cubic Si (Fd3̄m), Be on an interstitial site at the Frank sessile partial dislocation of interstitial type, Burgers vector 1/3⟨111⟩, line along ⟨110⟩, fault plane (111), core structure: 5/7 ring, with every atom fourfold, one defect per 15.4 Å of line / r2SCAN (remark: not checked against measurements) / charge transition level ε(+2/+1) in the bulk, relative to the VBM 0.14 eV / charge transition level ε(+1/0) in the bulk, relative to the VBM 0.55 eV
hexagonal La₂O₃ (P3̄m1), complex of a F substitutional on O and a Si substitutional on La, charge +1, spin 1/2, on the O site with 6 La at a mean 2.73 Å, about C1 symmetry, nucleus: O with 4 La at 2.32 to 2.43 Å, 4.57 Å from the atom with the most spin / HSE06 (remark: this charge is never the stable one; the cell is far too small for this state) / ¹⁷O HFC principal value A_ii (lowest in magnitude) 1.53 MHz / principal component of A(¹⁷O) with the second-largest magnitude 1.76 MHz / largest-magnitude principal value of the ¹⁷O hyperfine tensor -11.2 MHz / core correction A_1c to the ¹⁷O Fermi-contact hyperfine coupling 3.04 MHz
the reaction CHCHCCHC* → CHCHCCH* + C* on Mo/Si-terminated tetragonal MoSi2(110) / RPBE//rev-vdW-DF2 / barrier height from the adsorbed reactant to the transition state 1.36 eV
cyclo[CH₂CH₂CHCHCH]* on Al-terminated Ni₂Al₃(101̄1) / rev-vdW-DF2 (remark: this method missed its lab check) / formation energy with CH₄(g) and H₂(g) as reference states 3.57 eV
a shorted capacitor of polar (Pca21) Hf0.5Zr0.5O2 (001) between W(001) electrodes, 8 cation planes thick, ordered alloy, bcc W strained to fit the film, abrupt single-domain model, polarization counted from cubic fluorite / LDA on r2SCAN+rVV10 geometries (remark: the same calculation in r2SCAN+rVV10 missed its lab check; the electrode is strained by up to 5.2%; includes any change in the interface's bonding) / n-type SBH difference between polarization states (away from minus toward the electrode) -0.29 eV
fluorinated m-HfO₂(1̄11) with 18.3 F/nm², reaction Hf* + 4 F* + 3 CH3OH(g) → Hf vacancy + HfF(OCH3)3(g) + 3 HF(g) at a top Hf atom (originally bonded to 6 F; already out on the surface, 6.3 Å from its lattice site), in a rebuilt form of the surface, 1.31 nm² cell / rev-vdW-DF2//r2SCAN+rVV10 (remark: r2SCAN+rVV10 missed its lab check on which materials etch; the surface has many rebuilt forms, and lower ones may exist; the surface is metastable, as it has a lower form) / ΔE_rxn per atom removed (overall reaction) 3.25 eV
clean (100) surface of TiN, Hf atom (bonded to 4 N, and to N of the surface) of intact adsorbed Hf(NEtMe)4, coverage 0.56 per nm² / r2SCAN ΔSCF on r2SCAN+rVV10 geometries (remark: not checked against measurements; less sure for a transition metal in a compound) / core-level Hf 4f7/2 binding-energy shift (relative to Hf bonded to 4 N in gaseous Hf(NEtMe)4, after adding the adsorbate-free surface's work function) -1.29 eV / initial-state part of the Hf 4f7/2 shift (relative to Hf bonded to 4 N in gaseous Hf(NEtMe)4, after adding the adsorbate-free surface's work function) 1.18 eV / final-state (screening) part of the Hf 4f7/2 shift (relative to Hf bonded to 4 N in gaseous Hf(NEtMe)4, after adding the adsorbate-free surface's work function) -2.47 eV
hydroxylated wurtzite ZnO(0001), with 5.6 bridging OH per nm², Si atom (in ClH2Si; bonded to 2 H and Cl, and to O of the surface) of reacted SiH2Cl2 (split into ClH2Si (on O) and Cl (on Zn)), coverage 0.92 per nm² / r2SCAN+rVV10 (remark: the slab has an unscreened polarization field; other products may be lower) / minimum bond distance r_min(Si–H) 1.48 Å / d_max(Si–H) 1.50 Å / bond length d(Si-Cl) 2.10 Å / interatomic distance of the Si-O bond (adsorbate to substrate) 1.59 Å / vertical distance above the highest heavy atom of the adsorbate-free surface 1.7 Å
EtOH adsorbed on α-quartz SiO2(10-10) with 7.6 vicinal silanols per nm², coverage 0.76 per nm², intact / rev-vdW-DF2//r2SCAN+rVV10 (remark: the same calculation in r2SCAN+rVV10 missed its lab check) / ΔE_ads (negative means binding) -0.77 eV
interstitial O at the coincidence interface of IrAl(110) with O-terminated α-quartz SiO2(0001), one solute atom per 1.27 nm², matched at 10:6 surface cells, rotated by 0°, SiO2 strained by 1.4% and -0.6% / PBEsol (remark: not checked against measurements; an idealized interface, with no sites tried inside the SiO2; the partner has distorted; may depend strongly on the coverage) / lowest segregation energy relative to an interstitial site in bulk IrAl (negative = favored) -3.61 eV
decomposition of HCHO* to CH₂* + O* over Ru(0001) in the presence of coadsorbed cyclopentadienyl (Cp) at 1.9 nm⁻², 1.59 nm² cell / harmonic transition-state theory on r2SCAN+rVV10//rev-vdW-DF2 (remark: the same calculation in rev-vdW-DF2 missed its lab check on clean surfaces' barriers) / 200 °C forward rate constant, log10(k/s⁻¹) 1.5 / 300 °C forward rate constant, log10(k/s⁻¹) 3.5 / 400 °C forward rate constant, log10(k/s⁻¹) 5.0 / log10 of the backward rate constant in site⁻¹ s⁻¹ at 300 °C and unit coverages -5.7
wurtzite GaN with In on 16.7% of the cation sites, (0001) film at 0% biaxial strain, one quasi-random Ga40In8N48 cell, lowest unconstrained path found for polarization reversal in 48 formula units / r2SCAN+rVV10 / transition-state volume per cation 24.27 Å^3 / c/a (TS) 1.654 / calculated E_gap (at the transition state) 1.7 eV
amorphous 1:3:2 indium-gallium-zinc oxide, O atom (neighbours Ga at 1.90 Å (which has 4 O), Zn at 2.10 Å (4 O), In at 2.22 Å (5 O), In at 2.26 Å (6 O); 2.76 Å from the defect) at an O vacancy (charge +2; the missing O was bonded to 2 In, 1 Ga and 1 Zn; nearest metals Zn at 2.2 Å, In at 2.3 Å, In at 2.3 Å, Ga at 2.9 Å and Ga at 3.2 Å) / r2SCAN ΔSCF (remark: not checked against measurements; a learned potential made the glass; without the cell's charged background, about 0.2 eV higher per unit of positive charge) / ΔBE(O 1s) relative to the O mean in the defect-free film 0.06 eV
[Zr(C₄H₅NO₄)(OH)₂(H₂O)₂] dissolved in water, distorted pentagonal bipyramidal, singlet, ligand bound by 1 amine N and 2 carboxyl O; ligand, in any protonation state: L-aspartate / ωB97M-V/SMD//B3LYP-D4 with no outer waters / IAO charge on Zr 1.70 e / intrinsic atomic orbital charge on the L-aspartate ligand -1.14 e / mean IAO partial charge on the OH ligands -0.47 e / average IAO charge per water ligand 0.18 e / maximum hydrogen IAO charge 0.438 e
TaBr₅* dissociation into TaBr₄* and Br* on Si-terminated TaSi₂(101̄2) with 7.9 preadsorbed Cl atoms per nm², 1.53 nm² cell / rev-vdW-DF2 (remark: this method missed its lab check on clean surfaces' barriers; the surface itself rearranges; the layer rearranges into a lower form than its reference; counts from the reactant's rearranged layer; the top may be too high, as its layer is in a higher form than the reactant's; may include a further rebuilding of the surface) / barrier height from the adsorbed reactant to the transition state 1.17 eV
an SnS-type monolayer of SiGeTe2 (Si and Te above, Ge and Te below), uniform polarization reversal at fixed lattice / r2SCAN+rVV10 (remark: not checked against measurements; the gap closes away from the polar form, so it's sensitive to the k-mesh) / FE switching barrier height 105.03 meV per 4-atom cell